First-principles data

formula & case & functional & remark & quadrupole coupling eQVzz/h of ⁶⁹Ga [MHz] & net spin on the atom (in its Voronoi cell) [electrons] \\
\hline
gallium nitride & Be substitutional on Ga next to a Fe substitutional on Ga (BeGa–FeGa), charge 0, spin 3, about C1 symmetry, nucleus: Ga with 4 N at 1.95 Å, 3.17 Å from the atom with the most spin & PBEsol on HSE06 geometries & a state with opposed spins is lower; not HSE06's ground state; not a gapped ground state in this method & 3.55 & 0.013 \\